[HSE06 on r2SCAN+rVV10 geometries] antipolar orthorhombic (Pbca) HfO2 doped with 12.5 cat.% Gd, charge-compensated by oxygen vacancies on 3.12% of the O sites, epitaxial constraint: polar phase (111), biaxial strain -2%, orientation of lowest energy for this phase, 1 SQS, Hf28Gd4O62 (remark: not checked against measurements): energy relative to the polar orthorhombic Pca2_1 film = 4.9 meV per formula unit
[optB86b-vdW] parallel-stacked InS bilayer (GaSe structure) along the AbbA BccB → AbbA CaaC sliding path, atomic planes listed from the bottom, A/B/C for anions and a/b/c for cations (remark: the same calculation in r2SCAN+rVV10 missed its lab check): shear domain wall thickness in the FK model = 3.29 nm